Computed values

MoBr2 on Si-terminated Mo3Si(110) / rev-vdW-DF2 (remark: this method missed its lab check) / E_f [reference phases: Mo(s), HBr(g), H2(g)]: -2.47 eV
Al(CH3CH(CH2)CH3) adsorbed on Al-terminated γ-TiAl(110) / RPBE//rev-vdW-DF2 (remark: the same calculation in rev-vdW-DF2 missed its lab check) / E_f [reference phases: Al(s), CH4(g), H2(g)]: 2.53 eV
N_O defect in a-Ga-Zn-O (Ga/Zn = 1/5), arithmetic mean of 4 sites, each with 1 Ga and 2 Zn adjacent to the defect anion, E_F at the CB edge, μ set by ½N2 and ½O2 / hybrid DFT (HSE06) (remark: a learned potential made the glass; not checked against measurements, and a related check on crystals missed; a single hole may be bound too weakly) / ΔE_f (charge 0): 4.54 eV
CH3C(C)(CH2)NH2 adsorbed on the Co(0001) surface / RPBE//rev-vdW-DF2 (remark: the same calculation in rev-vdW-DF2 missed its lab check) / E_form (ref. CH4(g), NH3(g), H2(g)): 5.69 eV